Calculated properties

According to SevenNet-0 (machine-learned potential), a neutral N interstitial in IrCo2Al4 [R-3m] (28-atom cell, from the pure elements) has a defect formation energy of 0.9 eV. At the hybrid DFT (HSE06) level, V_{Mg}^× in MgTi2C [P63/mmc, No. 194] (32-atom cell, μi = μi(pure element)) (remark: doubtful: it includes the strain energy of another functional's geometry) shows a defect formation energy of 1.8 eV.